DFT results

gas-phase reaction HfCpCl3 + Si(NH2)4 → Hf(NH2)Cl3 + Si(NH2)3(cyclo[CHCHCHCHCH]), second reactant: a molecular model of an amino group; surface modeled: silicon nitride; transition-state theory with Eckart tunneling on PW6B95-D3(BJ)//ωB97X-D3(BJ) (remark: not checked against measurements; another of the model's groups binds in the highest saddle, which may lie too low); log10(k∞/cm³ molecule⁻¹ s⁻¹) at 100 °C -29.1; log10(k∞/cm³ molecule⁻¹ s⁻¹) at 200 °C -26.5; log10(k∞/cm³ molecule⁻¹ s⁻¹) at 300 °C -24.9; log10(k∞/cm³ molecule⁻¹ s⁻¹) at 400 °C -23.7